- tetragonal Ag₆CaSi₂ (P4/mmm, No. 123): r2SCAN shear modulus G 29 GPa, modulus of elasticity 78 GPa
- HfTaSe (P4/nmm): r²SCAN+D4 shear modulus G 48 GPa, modulus of elasticity 118 GPa
- orthorhombic Cd₂Te₃Zn (Imm2, No. 44): r2SCAN shear modulus G 17 GPa, modulus of elasticity 45 GPa
- hexagonal Al₅Mn (P6̄2m, No. 189): r2SCAN shear modulus G 58 GPa, modulus of elasticity 139 GPa